We ran RPBE//rev-vdW-DF2 on the reaction CH2CO* + O* → CHCO* + OH* on the Pt(111) surface and found that its barrier height from the separately adsorbed reactants is 1.28 eV.
We ran r²SCAN+rVV10//rev-vdW-DF2 on MeC(NMe)2* + NH3* → MeC(NMe)(NHMe)* + NH2* on Rh(111) (HMe-amd: N,N'-dimethylacetamidine, Me-amd: N,N'-dimethylacetamidinate) (remark: the same calculation in rev-vdW-DF2 missed its lab check; the slab's lower magnetic state isn't used) and found that its barrier height from the separately adsorbed reactants is 0.70 eV.
When the reaction MoH2Cp2* + H* → MoHCp2* + H2* on Mo(111) is calculated with optB88-vdW//rev-vdW-DF2 (remark: the same calculation in rev-vdW-DF2 missed its lab check; the barrier may be far too high, as the path may not begin at the reactant's lowest pose), the barrier height from the separately adsorbed reactants is 1.29 eV.
We ran RPBE//rev-vdW-DF2 on the reaction MoF* + H* → Mo* + HF* on Mo/Si-terminated tetragonal MoSi2(110) (remark: the saddle is only one stage's, and another may be higher; DFT didn't follow the whole path; the top lies below the separated reactants or products) and found that its barrier height from the separately adsorbed reactants is 1.69 eV.
When the reaction CH3CH2OH* + Cl* → CH3CH2O* + HCl* on the Ni(111) surface is calculated with RPBE//rev-vdW-DF2, the barrier height from the separately adsorbed reactants is 1.23 eV.
We ran RPBE//rev-vdW-DF2 on the reaction CH2C(C)C(CH2)CH2* + O* → CH2C(C)C(CH)CH2* + OH* on the Ru(10-15) surface and found that its barrier height from the separately adsorbed reactants is 1.98 eV.
We ran RPBE//rev-vdW-DF2 on the reaction CH3C* + O* → CH2C* + OH* on the Cu(111) surface and found that its barrier height from the separately adsorbed reactants is 0.93 eV.
When the reaction CCHCH2CHCCH2CH2CO* + O* → CCHCH2CHCCHCH2CO* + OH* on the Ir(111) surface is calculated with optB88-vdW//rev-vdW-DF2 (remark: the same calculation in rev-vdW-DF2 missed its lab check), the barrier height from the separately adsorbed reactants is 1.40 eV.
When the reaction Ni(iPr-amd)2* + H* → Ni(iPr-amd)* + HiPr-amd* on Al/Ni-terminated NiAl(110) (HiPr-amd: N,N'-diisopropylacetamidine, iPr-amd: N,N'-diisopropylacetamidinate) is calculated with optB88-vdW//rev-vdW-DF2 (remark: the same calculation in rev-vdW-DF2 missed its lab check; the saddle is only one stage's, and another may be higher; DFT didn't follow the whole path), the barrier height from the separately adsorbed reactants is 0.55 eV.
We ran r²SCAN+rVV10//rev-vdW-DF2 on the Al(C2H5)3 + RuF5 → Al(C2H5)3F + RuF4 reaction with all species adsorbed on Al-terminated RuAl(100) (remark: the same calculation in rev-vdW-DF2 missed its lab check; a lower minimum lies just before the saddle; only an estimate, as no saddle converged; further bonds break past the saddle) and found that its barrier height from the separately adsorbed reactants is 0.29 eV.
We ran optB88-vdW//rev-vdW-DF2 on the reaction NH2* + NH* → NH3* + N* on Mo/N-terminated β-Mo2N(001) (remark: the same calculation in rev-vdW-DF2 missed its lab check) and found that its barrier height from the separately adsorbed reactants is 1.07 eV.
We ran optB88-vdW//rev-vdW-DF2 on the Langmuir–Hinshelwood step AlH3Br* + WBr4* → WHBr4* + AlH2Br* on W(110) (remark: the same calculation in rev-vdW-DF2 missed its lab check; the path may rise further; only an estimate, as no saddle converged; a reactant or product has no intact minimum) and found that its barrier height from the separately adsorbed reactants is 0.64 eV.
When the NbCl5 + SiH3 → NbCl4 + SiH3Cl reaction with all species adsorbed on Si-terminated NbSi2(10-12) is calculated with RPBE//rev-vdW-DF2 (remark: only an estimate, as no saddle converged; further bonds break past the saddle), the barrier height from the separately adsorbed reactants is 1.58 eV.
We ran rev-vdW-DF2 on the step in which adsorbed Ti(CH3)(NH)Cl3 and adsorbed H react to give adsorbed Ti(NH)Cl3 and adsorbed CH4 on N/Ti-terminated TiN(100) (remark: this method missed its lab check) and found that its barrier height from the separately adsorbed reactants is 0.91 eV.
We ran RPBE//rev-vdW-DF2 on the reaction Ti(CH3)Cl3* + SiH3* → Ti(CH3)Cl2* + SiH3Cl* on Si-terminated C49-TiSi2(021) (axes a < c < b) (remark: the barrier may be too low, as DFT didn't follow the whole path; DFT didn't follow the whole path) and found that its barrier height from the separately adsorbed reactants is 1.84 eV.
When NH* + O* → OH* + N* on the mixed aluminum–iridium-terminated (110) surface of IrAl is calculated with r²SCAN+rVV10//rev-vdW-DF2 (remark: the same calculation in rev-vdW-DF2 missed its lab check), the barrier height from the separately adsorbed reactants is 1.74 eV.
When the reaction of Ti(N(CH3)2)2Cl2* with AlH(CH3)2* to form Ti(N(CH3)2)2Cl* and AlH(CH3)2Cl* on Al-terminated Al3Ti(110) is calculated with r²SCAN+rVV10//rev-vdW-DF2 (remark: the same calculation in rev-vdW-DF2 missed its lab check; may include the slab's own magnetism; the program warned about an electronic state), the barrier height from the separately adsorbed reactants is 0.64 eV.
When the reaction ScCp2Cl* + Al* → ScCp2* + AlCl* on Al/Sc-terminated Al3Sc(111) is calculated with RPBE//rev-vdW-DF2, the barrier height from the separately adsorbed reactants is 0.71 eV.
We ran rev-vdW-DF2 on the reaction of adsorbed IrCl(CO)3 with adsorbed SiCl3 to give adsorbed Ir(CO)3 and SiCl4 on silicon-terminated IrSi(011) (lattice constants b < a < c) (remark: this method missed its lab check; the surface itself rearranges; only an estimate, as no saddle converged) and found that its barrier height from the separately adsorbed reactants is 1.76 eV.
When the reaction Ta(CH3)2* + H* → Ta(CH3)* + CH4* on Al-terminated Al3Ta(110) is calculated with r²SCAN+rVV10//rev-vdW-DF2 (remark: the same calculation in rev-vdW-DF2 missed its lab check; a lower minimum lies just before the saddle), the barrier height from the separately adsorbed reactants is 0.65 eV.
When the reaction Co(EtCp)* + H* → Co* + EtCpH* on Al/Co-terminated CoAl(110) (EtCpH: 1-ethylcyclopentadiene) is calculated with RPBE//rev-vdW-DF2 (remark: the saddle is only one stage's, and another may be higher; DFT didn't follow the whole path), the barrier height from the separately adsorbed reactants is 2.39 eV.
When the reaction CNC(CH3)NC* + O* → CNC(CH2)NC* + OH* on the Co(0001) surface is calculated with optB88-vdW//rev-vdW-DF2 (remark: the same calculation in rev-vdW-DF2 missed its lab check), the barrier height from the separately adsorbed reactants is 1.39 eV.
When Ta(CH3O)* + H* → Ta* + CH3OH* on the silicon-terminated (10-12) surface of TaSi2 is calculated with rev-vdW-DF2 (remark: this method missed its lab check; the saddle is only one stage's, and another may be higher; DFT didn't follow the whole path), the barrier height from the separately adsorbed reactants is 2.30 eV.
When the reaction Co(tmeda)Cl2* + SiCl3* → Co(tmeda)Cl* + SiCl4* on Si-terminated CoSi2(111) (tmeda: tetramethylethylenediamine) is calculated with RPBE//rev-vdW-DF2 (remark: close to its periodic image, so may depend on the cell's size; further bonds break past the saddle), the barrier height from the separately adsorbed reactants is 0.72 eV.